{"formula": "Mg8SiGe3O16", "sg": "Pm", "xc": "OFR2", "CBM effective mass [m₀]": 0.40}
{"formula": "ordered Mg0.25Cd0.5Zn0.25Te0.75S0.25", "sg": "Cm", "xc": "GGA-PBEsol", "CBM effective mass [m₀]": 0.10}